Formula, Symmetry, System, Theory, Remark, Heat of formation [eV per atom]
PbCrF6, Fm-3m, -, SCAN+rVV10, -, -2.58
Na2TlAsO4, "I-42m, No. 121", -, HSE06, -, -1.54
Sc6Zn5Al, "Cmmm, No. 65", -, LDA, -, -0.43
Na2MgSiS4, "I-42m, No. 121", -, PET-MAD-S 1.6+D3(BJ) (machine-learned potential), -, -1.37
La2Y2Ge2O, "I4/mmm, No. 139", -, r2SCAN, -, -1.59
Tl4O5Te, I4/m, -, PBEsol, -, -0.89
CrHfTaC3, "Imm2, No. 44", -, SevenNet-0 (machine-learned potential), -, -0.45
Mo3Ru2, "R-3m, No. 166", -, r2SCAN, -, 0.25
CaBi2ZrO6, "R3, No. 146", -, SevenNet-0 (machine-learned potential), -, -2.25
Mn4AlC2As, "P-6m2, No. 187", FM spin arrangement, r2SCAN, -, -0.14
Mg2Hg2Zn3CdS8, "Pm, No. 6", -, LAK, doubtful: it includes the strain energy of another functional's geometry, -0.94
Mo3Cr5, "P4/mmm, No. 123", -, r2SCAN, -, 0.25